Simulation summary

crystal & system & method & remark & result \\
\hline
OH⁻-induced splitting of Si(OH)3-NHBH2 (SiBN model cluster) at its Si–N bond under aqueous conditions & extra explicit waters: 3, etchant: 1 M, mechanism: associative & ωB97M-V/SMD//B3LYP-D4 & this method missed its lab check; ωB97M-V's Si-N barriers are far below those from measured etch rates & effective activation Gibbs energy at 25 °C (maximum rise above the lowest preceding minimum, reactants included) 68.8 kJ/mol; log10 of the Eyring rate constant per bond (s⁻¹) at 25 °C and 1 M etchant 0.7; base-10 logarithm of the second-order rate constant per bond in L/(mol·s) from the Eyring equation at 25 °C and infinite dilution 3.1 \\
the aqueous cleavage of the Zr-N bond of ZrF3-NHZr(OH)3 (a cluster model of the oxidised surface of a nitride of Zr) by HF & 3 further explicit waters, etchant at 1 mol/L, a path on which the metal first binds the new group & ωB97M-V/SMD//B3LYP-D4 & this method missed its lab check; the metal has fewer neighbors than in many solids, so may react far more easily than its film; the metal may hold too few waters; ωB97M-V's barriers on metals are below measured ones; forms with a further bridge, which can be much lower, were left out & effective activation Gibbs energy at 25 °C (maximum rise above the lowest preceding minimum, reactants included) 60.8 kJ/mol; log10 of the Eyring rate constant per bond (s⁻¹) at 25 °C and 1 M etchant 2.1 \\